DFT results

Q: What does DFT (PBEsol) give for anatase TiO₂ co-doped with 1 Y and 1 V on Ti sites per 16 formula units (lowest-energy arrangement identified, zero stress, space group P1, ideal anatase setting with a ≤ b, monodomain, clamped (constant-strain) response at 0 K) (remark: the same calculation in r2SCAN+rVV10 missed its lab check; seems to include a switch that may be irreversible; the cell is polar, so this may be a frozen ferroelectric's response)?
A: The ε_r along b between E = −1 and +1 MV/cm is 84.2, the induced polarization ΔP_b at 1 MV/cm (E ∥ b, polarity with the weaker response) is 4.61 μC cm⁻², the ESD at 1 MV/cm along b (stiffer bias polarity) is 2.26 J/cm³, the induced polarisation along the b axis at 1 MV/cm (softer polarity) is 10.11 μC cm⁻² and the stored energy density U under an electric field of 1 MV/cm in the more polarizable sense along b is 2.73 J/cm³.